rev-vdW-DF2 predicts that the band of the rock of CH2 bonded to C and Zn (mixed with the motion of the slab's own bonds; one mode per cell) at the reacting site after the step O-SiMe3* + ZnEt2 → O-ZnEt* + SiMe3Et (earlier: SiMe3(NMe2) binds at O-H and loses NMe2 as HNMe2) on α-cristobalite SiO2(101) with 4.9 single silanols per nm² (1.6 nm² cell) (remark: such values missed their lab check in r2SCAN+rVV10; the product may have lower forms; less sure, as it couples to atoms that were held) has a harmonic frequency ω of 636 cm^-1.